DFT results

formula	space group	system	method	remark	result
AlB2-type HoB₂	-	(0001) in-plane biaxial strain of -2%	r2SCAN	doubtful	mean density of states in a window of roughly ±0.2 eV centred on E_F 0.335 states/eV per atom; spin polarization near E_F -8.24 %
orthorhombic ordered Si₁.₅Ge₀.₅C	Imm2, no. 44	-3% (001) biaxial strain, out-of-plane dimension fixed	MS2	-	mean density of states in a window of roughly ±0.2 eV centred on E_F 0.115 states/eV per atom
HfZrNi2Si4	Pm	+1.5% biaxial strain in the (001) plane	RPBE	-	mean density of states in a window of roughly ±0.2 eV centred on E_F 0.303 states/eV per atom
tetragonal Ni₃Co₃FePt	P4mm, no. 99	-	PBEsol	-	mean density of states in a window of roughly ±0.2 eV centred on E_F 0.968 states/eV per atom; spin polarization near E_F -64.42 %; maximum local spin moment 2.741 μ_B
Pd	Fm-3m	at 3 GPa	LDA	-	mean density of states in a window of roughly ±0.2 eV centred on E_F 2.163 states/eV per atom; mean magnitude of the group velocity on the Fermi surface 2.963 10⁵ m/s
tetragonal FeSrNSe₂	P4/mmm, no. 123	-	r2SCAN	-	mean density of states in a window of roughly ±0.2 eV centred on E_F 0.385 states/eV per atom; spin polarization near E_F 45.85 %; maximum local spin moment 2.049 μ_B
trigonal Mo₃ZrC₂N₂	P3̄m1, no. 164	(112̄0) in-plane biaxial strain of +2%	PBEsol	-	mean density of states in a window of roughly ±0.2 eV centred on E_F 0.353 states/eV per atom; strain energy 16.28 meV/atom; ⟨σ_∥⟩ (tension positive) 12.20 GPa
rock salt HfN	-	-	RPBE	-	mean density of states in a window of roughly ±0.2 eV centred on E_F 0.310 states/eV per atom; mean magnitude of the group velocity on the Fermi surface 10.74 10⁵ m/s
Mn3PtRu2Sb3	P3m1	-	r2SCAN	-	mean density of states in a window of roughly ±0.2 eV centred on E_F 0.611 states/eV per atom; spin polarization near E_F -12.42 %; maximum local spin moment 3.871 μ_B
orthorhombic CoZrH₃	Cmcm, no. 63	+3% (001) biaxial strain, out-of-plane dimension fixed	PBE	-	mean density of states in a window of roughly ±0.2 eV centred on E_F 0.366 states/eV per atom; spin polarization near E_F 6.17 %; maximum local spin moment 0.706 μ_B; strain energy 13.81 meV/atom; ⟨σ_∥⟩ (tension positive) 9.275 GPa
tetragonal ordered Sn₀.₂₅Ge₀.₇₅	P4̄m2, no. 115	(100) in-plane biaxial strain of +1%	optB88-vdW	-	mean density of states in a window of roughly ±0.2 eV centred on E_F 0.088 states/eV per atom; strain energy 1.806 meV/atom; ⟨σ_∥⟩ (tension positive) 1.034 GPa
TiNbRu4	F-43m	-	rSCAN	-	mean density of states in a window of roughly ±0.2 eV centred on E_F 1.083 states/eV per atom